DFT results

With r2SCAN meta-GGA, we obtain for an O atom (bonded to 1 In and 3 Zn; 3.94 Å from the defect) at an O vacancy holding two H (charge 0; as two H on metals; the missing O was bonded to 1 In, 1 Ga and 1 Zn; nearest metals Ga at 1.8 Å, Zn at 2.2 Å, In at 2.3 Å, Zn at 2.8 Å and Ga at 3.6 Å) in a-InGaZnO4 (remark: not checked against measurements; a learned potential made the glass; includes a lasting rearrangement of the glass; with the core hole its sign may differ) an initial-state oxygen 1s core-electron binding energy minus its mean value in the film without defects of -0.31 eV and an O 1s binding energy shift without final-state effects, relative to the same atom in the absence of the defect of 0.16 eV.
With HSE06-D3//r2SCAN+rVV10, we obtain for H2S on α-cristobalite SiO2(101) with 4.9 Cl/nm² (coverage 0.61 per nm², intact) (remark: not checked against measurements) an adsorption energy, defined as E(adsorbate/surface) − E(surface) − E(free adsorbate) of -0.25 eV.